| Formula | Space group | Functional | Remark | Result | experiment |
|---|---|---|---|---|---|
| MoCoN2 | P6_3/mmc | r2SCAN | - | calculated minimum direct energy gap 0.07 eV | - |
| SiB2O5 | C2 | r2SCAN0 | - | calculated minimum direct energy gap 8.94 eV; crystal density 1.92 g/cm³; signed distance to the hull of all other phases (positive above) 35 meV per atom | - |
| YbPbLi2F6 | Fm-3m | HSE06 | - | calculated minimum direct energy gap 2.78 eV; crystal density 7.51 g/cm³ | - |
| Tc2PrNaO6 | Pmn2_1 | HSE06 | 4f levels left out | calculated minimum direct energy gap 2.62 eV | - |
| CoInCrS4 | Imma | r2SCAN | - | calculated minimum direct energy gap 0.25 eV | - |
| cubic ZrMgF6 | - | PBEsol | - | calculated minimum direct energy gap 6.94 eV | - |
| CsAlI4 | P21/m | HSE06 | - | calculated minimum direct energy gap 4.22 eV | - |
| perovskite FeYO3 | - | PBE | - | calculated minimum direct energy gap 0.58 eV | band gap = 2.6 eV (n-type electrode) |
| AuBa2N | P6_3/mmc | HSE06 | - | calculated minimum direct energy gap 1.25 eV | - |
| Ca2BaBr6 | P-31m | HSE06 | - | calculated minimum direct energy gap 5.96 eV | - |
| CuF2·2H2O | C2/m | r2SCAN+rVV10 | - | calculated minimum direct energy gap 2.02 eV | - |
| Sr2NiPoO6 | Fm-3m | r2SCAN+U | - | calculated minimum direct energy gap 0.06 eV | - |
| Bi2Ag3Cs3 | Cmcm | HSE06 | - | calculated minimum direct energy gap 1.03 eV | - |
| Mn2SeS | I-42d | HSE06 | - | calculated minimum direct energy gap 3.38 eV; crystal density 3.84 g/cm³ | - |
| ZnK2SiTe4 | C2 | HSE06 | - | calculated minimum direct energy gap 2.54 eV | - |
| BaLiAs | P6_3/mmc | HSE06 | - | calculated minimum direct energy gap 1.55 eV | - |